Calculated properties

- Mn segregant at the N-terminated Rh(111)/TiN(111) coincidence interface, solute at an Rh site, 1.0 Å from the interface plane, 1.00 nm² of interface per solute atom, matching 16:13 surface unit cells, rotated 13.9°, TiN at -0.4% and -0.4% strain: r²SCAN (remark: not checked against measurements; an idealized interface, with no sites tried inside the TiN) E_seg vs. substitutional solute in bulk Rh (E_seg < 0: segregation favored) -0.28 eV
- interstitial H near the interface of amorphous HfO2 on amorphous SiO2, 0.1 Å into the amorphous HfO2 from interface 1, bonded to 1 O at charge +1, bonded to 1 Si at charge -1: TASK (remark: one site in one model; shallow levels aren't counted; includes a wider rearrangement of the stack) thermodynamically stable charge state with EF at the valence band maximum of amorphous HfO2 1 e, stable charge state at the CBM of amorphous HfO2 -1 e
- amorphous InGaZnO4, Ga atom (bonded to 5 O; 3.45 Å from the defect) at an O vacancy with one H 4.1 Å away (charge -1; as H on metal; the missing O was bonded to 2 Ga and 1 Zn; the metals nearest to the vacant site are In at 2.0 Å, In at 2.1 Å, In at 2.4 Å, Ga at 2.8 Å and Ga at 3.5 Å): HSE06 on r2SCAN geometries (remark: such values missed their lab check; a learned potential made the glass; it may ionize in a larger cell; metals trap two of the electrons, and in HSE06 such forms are almost never as stable as charge +1) ⁷¹Ga NMR quadrupolar coupling parameter C_Q -13.8 MHz
- Ga1 P1, Au_Ga defect, charge -1, spin 1/2, about Cs symmetry, nucleus: P with 3 Ga at 2.31 to 2.35 Å and 1 Au at 2.40 Å, 3.85 Å from the atom with the most spin, mean of 2 alike: HSE (remark: the isotropic part lacks core polarization) ³¹P HFC Axx (principal value of smallest magnitude) 24.8 MHz, median-magnitude eigenvalue of A(³¹P) 26.6 MHz, largest-magnitude principal value of the ³¹P hyperfine tensor 116 MHz
- atomic Si adsorbed on Si-terminated Mo3Si(110) precovered with 8.9 Si per nm², 1.35 nm² cell: rev-vdW-DF2 sum of net atomic Bader charges over the adsorbate 0.30 e, change in work function due to adsorption -0.21 eV, highest unscaled harmonic adsorbate frequency ω_max 316 cm-1
- aqueous reaction Al(OH)2(H2O)-OSi(OH)3 + H3PO4 (Al–O cleavage, Al silicate cluster model), with 3 extra explicit water molecules and 1 M etchant, route where the new group first attaches to the metal: B3LYP-D4/C-PCM (remark: this method missed its lab check; the metal has fewer neighbors than in many solids, so may react far more easily than its film; the metal may hold too few waters; ωB97M-V's barriers on metals are below measured ones; forms with a further bridge, which can be much lower, were left out) ΔG(lower → upper point) at T = 25 °C using the barrier-determining pair from ωB97M-V 32.2 kJ mol⁻¹
- amorphous In-Zn mixed oxide with a molar In-to-Zn ratio of 1:2, O atom (neighbours In at 2.19 Å (which has 6 O), In at 2.19 Å (6 O), In at 2.26 Å (6 O), In at 2.39 Å (6 O); 2.49 Å from the defect) at interstitial H (charge -1; as H on metal; nearest metals Zn at 1.6 Å, In at 1.9 Å, Zn at 2.1 Å, Zn at 2.6 Å and Zn at 3.2 Å): HSE06 on r2SCAN geometries (remark: such values missed their lab check; a learned potential made the glass; usually not the lowest form at this charge) ¹⁷O quadrupole coupling C_Q (eQV_zz/h) 2.84 MHz, EFG asymmetry parameter η 0.49
- Hf1 Si2(1 0 0) (Cmcm), C49 structure, axes c < a < b, 16.5 Å slab, relaxed in the 1×1 cell, a cut that shares one atomic plane's atoms between the two sides, with 1 Hf and 1 Si per cell outermost on one side and 1 Hf and 3 Si per cell on the other, on the side cut with 1 Hf and 3 Si per cell outermost, for the outermost Si atom: r²SCAN (remark: r2SCAN probably overstates the clean faces' magnetism) z − z_bulk (z along the outward surface normal) 0.90 Å, displacement parallel to the surface from the ideal bulk site 2.29 Å, q_Bader -0.12 e, closest Si–Si separation 2.326 Å, magnetic moment on the atom 0.00 μ_B
- amorphous Ga-Zn oxide (Ga:Zn = 1:2), O atom (of a hydroxyl; neighbours Zn at 1.87 Å (which has 4 O), Zn at 1.93 Å (4 O); H at 0.972 Å; 0.97 Å from the defect) at interstitial H (charge +1; as a hydroxyl; nearest metals Zn at 2.4 Å, Zn at 2.5 Å, Ga at 2.6 Å, Zn at 2.7 Å and Ga at 3.4 Å), 1 eV broadening, energy scale calibrated to ZnO's measured peak: r2SCAN with half a core hole (remark: not checked against measurements; a learned potential made the glass; includes a lasting rearrangement of the glass) σ_abs at the only O K-edge peak 1.59 Mb
- gas-phase reaction Ge(iPr-amd)2 → Ge(iPr-amd) + iPr-amd, iPr-amd: N,N'-diisopropylacetamidinato: a collision-limit estimate on ωB97M-V//PBE0-D3(BJ) (remark: not checked against measurements) log10 k∞ (s⁻¹), upper bound, 400 °C -0.9
- gas-phase protolysis Rh(MeCp)(chd) + HBr → Rh(chd)Br + MeCpH, MeCpH: 1-methylcyclopentadiene, chd: 1,3-cyclohexadiene: PBE0-D3(BJ)//ωB97X-D3(BJ) (remark: the same calculation in ωB97M-V missed its lab check on activation energies; the saddle lies below the separated products; a lower saddle may exist) activation enthalpy ΔH‡ at 298 K for the singlet pathway from isolated reactants 48.5 kJ mol⁻¹
- amorphous indium gallium zinc oxide with an atomic ratio of In:Ga:Zn = 2:3:1, O atom (bonded to 2 In, 1 Ga and 1 Zn; 3.89 Å from the defect) at interstitial H (charge -1; as H on metal; nearest metals In at 1.9 Å, In at 2.0 Å, Ga at 3.0 Å, Ga at 3.2 Å and In at 3.4 Å): r²SCAN (remark: not checked against measurements; a learned potential made the glass; the structure isn't a minimum in HSE06; usually not the lowest form at this charge; without the cell's charged background, about 0.2 eV higher per unit of positive charge; with the core hole its sign may differ) O 1s binding energy shift in the initial-state approximation, relative to the O mean in the pristine film -0.05 eV, defect-induced initial-state shift in the O 1s binding energy of the same atom 0.12 eV
- Nb4N3 (I4/mmm), Hf on Nb's site, the lowest of the inequivalent sites, rich limits set by the pure elements or spontaneous vacancies, ignoring other compounds: r²SCAN (remark: not checked against measurements) defect formation energy of dissolved Hf, Nb-rich chemical potentials, bulk Hf reference -1.24 eV, defect formation energy of dissolved Hf, N-rich chemical potentials, bulk Hf reference -2.87 eV
- Me-amd adsorbed on Ru(10-15) precovered with 13.3 O per nm², 1.35 nm² cell, Me-amd: N,N'-dimethylacetamidinate: optB88-vdW//rev-vdW-DF2 (remark: the same calculation in rev-vdW-DF2 missed its lab check on clean surfaces; the layer rearranges into a higher form than its reference, and a lower one may exist; the search may have missed a lower arrangement of the layer) formation energy referenced to gas-phase CH4, NH3 and H2 2.84 eV, ΔE_ads relative to the clean surface (positive = weaker adsorption) 1.02 eV
- a Si vacancy near the interface of HfO2 on Si(001), 4.6 Å into the Si from interface 2, the lower (001) face of Si against HfO2, at a site bonded to 4 Si: TASK (remark: one site in one model; the same calculation in HSE06 missed its lab check) Hubbard U of the defect level, U_eff, with q = +1 as the middle charge state -0.24 eV
- Al1 N1, Sc_Al–Zr_Al center, charge -1, spin 1, about Cs symmetry, nucleus: N with 2 Al at 1.80 Å, 1 Zr at 2.09 Å and 1 Sc at 2.12 Å, 2.09 Å from the atom with the most spin: DD-PBE0 on HSE06 geometries isotropic hyperfine parameter A_iso of ¹⁴N -2.50 MHz, ¹⁴N anisotropic hyperfine constant b (A∥ = a + 2b) -0.83 MHz, Voronoi atomic spin population ρ 0.086 electrons
- C1 Ta2 (P-3m1), In_C defect, rich limits from the elemental reference phases or the onset of spontaneous vacancy formation, neglecting secondary compound phases: RPBE on r2SCAN geometries (remark: not checked against measurements) defect formation energy of dissolved In, Ta-rich chemical potentials, bulk In reference 7.70 eV, defect formation energy of dissolved In, C-rich chemical potentials, bulk In reference 9.69 eV
- adjacent oxygen substituents on two selenium sites of the same plane in free-standing monolayer 2H-MoSe2: rev-vdW-DF2 (remark: not checked against measurements) uncharged-defect formation energy (μ from O2 gas and solid Se) -3.22 eV
- benzene adsorbed on Si(111), with one H on each top Si atom, coverage 0.87 per nm², intact: r2SCAN+rVV10 substrate deformation energy E_def,sub 0.00 eV, distortion energy of the adsorbate, E_dist,ads 0.00 eV, ΔE_int of the deformed adsorbate and slab -0.31 eV, nonlocal vdW term of the adsorption energy -0.23 eV
- bare Pt(111), ordered monolayer of the phosphonic acid C12H24F3O3P (R-PO(OH)2 → RPO3H* + ½ H2, R = 12,12,12-trifluorododecyl), 5 molecules per nm², 1 per cell: BEEF-vdW on rev-vdW-DF2 geometries (remark: this kind of calculation missed its lab check; such changes were mostly too negative; includes a rearrangement of the surface) WF shift vs. uncoated substrate -0.24 eV
- cation-deficient rocksalt Zn0.67Mg0.33O with 4.17% Ti and 4.17% compensating vacancies on the cation sublattice, fully relaxed, single Zn28Mg16Ti2O48 SQS: r2SCAN+rVV10 volume per cation 18.97 Å^3
- decomposition of Al(C2H5)(CH3O)* to Al(C2H5)* + CH3O* on D0₂₃-structured (I4/mmm) ZrAl3(110) with Al termination: optB88-vdW//rev-vdW-DF2 (remark: the same calculation in rev-vdW-DF2 missed its lab check) energy barrier for the surface reaction from the adsorbed initial state 0.63 eV
- S-substituted AlSb (F-43m, Sb-site dopant fraction 6.25%, dopant concentration 1.1×10²¹ cm⁻³), ordered neutral dopants, r2SCAN+rVV10 lattice parameters of the pristine host, spin-orbit coupling neglected: TASK on r2SCAN geometries (remark: not checked against measurements; dopant states pin the Fermi level, so the carrier count is an estimate) doping-induced conduction band edge shift ΔEc for the lowest split level (majority spin) -0.290 eV, spectral weight of the lowest-energy component of the split conduction band edge Ec for majority-spin electrons 51 %, doping-induced shift of the second-lowest sublevel of the split conduction band edge (majority spin) -0.052 eV, majority-spin spectral weight of the second-lowest level of the split bottom of the conduction band 36 %
- HfZrO4 (Pc), Cr on Hf's site, net spin 3 μB at charge -1 and 4 μB at charge -2: DD-r2SCAN (remark: the host also self-traps holes; such values missed their lab check) spectral width of the emission at T = 0 K (h⁺ capture, initial q = -2) 0.58 eV